Calculated properties

Q: What does r²SCAN give for orthorhombic TiNi (nitinol) in Pnma, no. 62 (remark: doubtful: the average over energy may be far from the value at the Fermi level itself, and can even change the other way)?
A: The average DOS within approximately ±0.2 eV of the Fermi level is 0.767 states/eV per atom.

Task: estimate the HSE result for LaAl3 in Pmmn.
Answer: average DOS within approximately ±0.2 eV of the Fermi level 0.284 states/eV per atom

Task: estimate the HSE result for orthorhombic ScRhPtPd in Pmmm, no. 47.
Answer: average DOS within approximately ±0.2 eV of the Fermi level 0.761 states/eV per atom, average band velocity magnitude at EF 4.602 10⁵ m/s, polycrystalline shear modulus in the Voigt-Reuss-Hill approximation 85.16 GPa, isotropic Young's modulus in the Voigt–Reuss–Hill (VRH) scheme 222.5 GPa, Hill-averaged Poisson ratio 0.306 and speed of sound (longitudinal, polycrystalline) 5.004 km/s

Task: estimate the GGA-PBEsol result for ScIrGa2 in Cmcm (at 6 GPa).
Answer: average DOS within approximately ±0.2 eV of the Fermi level 0.582 states/eV per atom

Q: What does TASK give for LaSbAs in P-6m2?
A: The average DOS within approximately ±0.2 eV of the Fermi level is 0.535 states/eV per atom.

Task: estimate the MVS result for orthorhombic LaPdPt4 in Cmmm, no. 65.
Answer: average DOS within approximately ±0.2 eV of the Fermi level 0.697 states/eV per atom

Task: estimate the r2SCAN-L result for cubic Hf2MoAu in Fm-3m, no. 225.
Answer: average DOS within approximately ±0.2 eV of the Fermi level 0.778 states/eV per atom and average band velocity magnitude at EF 3.951 10⁵ m/s

Task: estimate the GGA-PBEsol result for tetragonal Au2HgPbTe4 in I-42m, no. 121 (using the Au2HgGeTe4 cell parameters).
Answer: average DOS within approximately ±0.2 eV of the Fermi level 0.297 states/eV per atom